Calculated properties

| Formula | Space group | Case | Theory | Tensile surface stress averaged over directions [N/m] |
|---|---|---|---|---|
| orthorhombic La3Pd5Si (011) | Imma, No. 74 | outermost layer half a layer of Pd, subsurface LaPd2 | r2SCAN meta-GGA | 0.6 |
| Ho3Pt | Pnma | (100) surface, ending in Ho over Pt | r2SCAN meta-GGA | 1.2 |
| trigonal Sr3Al2NbO9 (10-10) | P-3m1, No. 164 | outermost layer half a layer of O, subsurface SrAlO, 2 O and SrNbO | r2SCAN meta-GGA | -0.3 |
| orthorhombic Zn5Al3 (221) | Cmmm, No. 65 | outermost layer Zn5Al3, subsurface Zn5Al3 | r2SCAN meta-GGA | 2.4 |
| Ti6In2N | P-3m1 | (10-10) surface, ending in TiIn over 2 Ti | r2SCAN meta-GGA | 0.6 |
| orthorhombic Zn2GeAs4 (100) | Pnma, No. 62 | outermost layer As, subsurface Zn2GeAs | r2SCAN meta-GGA | 0.5 |
| monoclinic Ag2Ni2AsO6 (010) | C2/m, No. 12 | outermost layer AgNiO2, subsurface AsO2 | r2SCAN meta-GGA | -0.8 |
| monoclinic CsAg3Se2 (001) | C2/m, No. 12 | outermost layer Cs, subsurface Se | r²SCAN+rVV10 | 0.2 |
| orthorhombic Ag(AsF6)F (011) | Pnma, No. 62 | outermost layer F, subsurface F | r2SCAN meta-GGA | 0.2 |
| rhombohedral CoAuS2 (01-12) | R-3m, No. 166 | outermost layer S, subsurface CoAu | r2SCAN meta-GGA | 0.3 |
| TaAs2 | C2/m | (001) surface, ending in As over Ta | r2SCAN meta-GGA | -0.2 |
| HfZr3C4 | Pm-3m | (110) surface, ending in half a plane of Zr2C2 over HfZrC2 | r2SCAN meta-GGA | 0.9 |
| cubic rubidium sulfide (111) | - | outermost layer Rb, subsurface S | r²SCAN+rVV10 | 0.5 |
| hexagonal Nb5Si3B (10-10) | P6_3/mcm, No. 193 | outermost layer Si, subsurface Nb | r2SCAN meta-GGA | 4.1 |
| orthorhombic Y2Zn3Ge (111) | Fmmm, No. 69 | outermost layer 2 Zn, subsurface 2 Y | r2SCAN meta-GGA | 0.8 |
| monoclinic Cr(BF4)2 (11-1) | C2/c, No. 15 | outermost layer F, subsurface B | r²SCAN+U | 0.3 |